Calculated properties

Formula  Case  Functional  Remark  Energy of the initial state with respect to the neutral dangling bond plus free H₂O [eV]
gallium dangling bond back-bonded to three arsenic atoms near the interface of HfO₂ with the (110) surface of GaAs  1.0 Å into the GaAs from interface 2, the lower (110) face of GaAs against HfO2, total charge 0, reaction: Ga• + H2O → Ga-OH + H  r2SCAN+rVV10  one path at one site in one model; the released atom ends up bonded, not free; the reactants have a lower arrangement; not checked against measurements  -0.30